DFT results

| formula | space group | system | method | remark | defect formation energy [eV] |
|---|---|---|---|---|---|
| HfB2 | P6/mmm | neutral Hf vacancy, removed Hf referred to the pure element | r2SCAN | not checked against measurements | 4.7 |